Simulation summary

crystal	space group	case	functional	remark	result
3C-silicon carbide	#216	Ag(Si), net spin moment: 2 μB for charge -1, 1 μB for charge -2	r²SCAN	the spin is unsure; one charge would lose its carrier to a band; from an extrapolated curve; such values missed their lab check	relaxation energy in charge state -1, from the equilibrium geometry of charge state -2 0.23 eV; Huang-Rhys parameter for charge state -1, from the relaxed geometry of charge state -2 3.4
HZO	#7	Rh(Hf), net spin moment: 1 μB for charge 0, 0 μB for charge -1	HSE	such values missed their lab check	relaxation energy in charge state 0, from the equilibrium geometry of charge state -1 0.89 eV; Huang-Rhys parameter for charge state 0, from the relaxed geometry of charge state -1 18; effective vibrational energy ħΩ of the charge 0 state along the 0/-1 configuration coordinate 42 meV; relaxation energy in charge state -1, from the equilibrium geometry of charge state 0 0.92 eV; Huang-Rhys parameter for charge state -1, from the relaxed geometry of charge state 0 19; effective vibrational energy ħΩ of the charge -1 state along the 0/-1 configuration coordinate 40 meV